{"formula": "Au7Pt3", "sg": "C2/m", "xc": "r2SCAN", "mean Bader basin volume (Pt) [Å³]": 17.1, "mean Bader basin volume (Au) [Å³]": 16.7}
{"formula": "CsCrP2Se6S", "sg": "C2", "xc": "r²SCAN+rVV10", "mean Bader basin volume (Cs) [Å³]": 38.2, "mean Bader basin volume (Cr) [Å³]": 10.8, "mean Bader basin volume (P) [Å³]": 14.2, "mean Bader basin volume (Se) [Å³]": 33.5, "mean Bader basin volume (S) [Å³]": 26.8}
{"formula": "Ga2La2OSc2", "sg": "I4/mmm", "xc": "r2SCAN", "mean Bader basin volume (La) [Å³]": 26.2, "mean Bader basin volume (Sc) [Å³]": 11.8, "mean Bader basin volume (Ga) [Å³]": 34.5, "mean Bader basin volume (O) [Å³]": 12.7}
{"formula": "CrIr3Y2", "sg": "R-3m", "xc": "r2SCAN", "mean Bader basin volume (Y) [Å³]": 14.1, "mean Bader basin volume (Cr) [Å³]": 11.8, "mean Bader basin volume (Ir) [Å³]": 22.1}
{"formula": "Mg5Pd6Sb", "sg": "Cmmm", "xc": "r2SCAN", "mean Bader basin volume (Mg) [Å³]": 5.6, "mean Bader basin volume (Pd) [Å³]": 24.3, "mean Bader basin volume (Sb) [Å³]": 20.1}
{"formula": "Y2PtCu", "sg": "P21/m", "xc": "r2SCAN", "mean Bader basin volume (Y) [Å³]": 16.4, "mean Bader basin volume (Pt) [Å³]": 31.7, "mean Bader basin volume (Cu) [Å³]": 23.1}
{"formula": "AlTiV2", "sg": "F-43m", "xc": "r2SCAN", "mean Bader basin volume (Ti) [Å³]": 12.2, "mean Bader basin volume (V) [Å³]": 15.3, "mean Bader basin volume (Al) [Å³]": 17.9}
{"formula": "Rh6AuIn5", "sg": "Cmmm", "xc": "r2SCAN", "mean Bader basin volume (Rh) [Å³]": 17.4, "mean Bader basin volume (Au) [Å³]": 18.1, "mean Bader basin volume (In) [Å³]": 14.6}
{"formula": "LaIrIn3", "sg": "Pnma", "xc": "r2SCAN", "mean Bader basin volume (La) [Å³]": 24.7, "mean Bader basin volume (Ir) [Å³]": 25.1, "mean Bader basin volume (In) [Å³]": 23.7}
{"formula": "CH6ClNO", "sg": "Pbcm", "xc": "r²SCAN+rVV10", "mean Bader basin volume (C) [Å³]": 9.6, "mean Bader basin volume (H) [Å³]": 4.4, "mean Bader basin volume (O) [Å³]": 15.3, "mean Bader basin volume (N) [Å³]": 9.4, "mean Bader basin volume (Cl) [Å³]": 35.4}
{"formula": "Au2GeSe4Sr", "sg": "I222", "xc": "r²SCAN+rVV10", "mean Bader basin volume (Sr) [Å³]": 21.2, "mean Bader basin volume (Au) [Å³]": 27.1, "mean Bader basin volume (Ge) [Å³]": 15.3, "mean Bader basin volume (Se) [Å³]": 30.2}
{"formula": "TiAg3Zn12", "sg": "P4/mmm", "xc": "r2SCAN", "mean Bader basin volume (Ti) [Å³]": 11.3, "mean Bader basin volume (Ag) [Å³]": 17.8, "mean Bader basin volume (Zn) [Å³]": 14.3}
{"formula": "VPd4Pt3", "sg": "Immm", "xc": "r2SCAN", "mean Bader basin volume (V) [Å³]": 9.2, "mean Bader basin volume (Pd) [Å³]": 14.7, "mean Bader basin volume (Pt) [Å³]": 16.9}
{"formula": "PdTlY", "sg": "P-62m", "xc": "r2SCAN", "mean Bader basin volume (Y) [Å³]": 16.0, "mean Bader basin volume (Pd) [Å³]": 24.1, "mean Bader basin volume (Tl) [Å³]": 26.3}
{"formula": "NiPt2Sn4", "sg": "C2/m", "xc": "r2SCAN", "mean Bader basin volume (Ni) [Å³]": 13.9, "mean Bader basin volume (Pt) [Å³]": 23.5, "mean Bader basin volume (Sn) [Å³]": 20.8}
{"formula": "Au2F5", "sg": "C2/c", "xc": "r2SCAN", "mean Bader basin volume (Au) [Å³]": 18.3, "mean Bader basin volume (F) [Å³]": 14.1}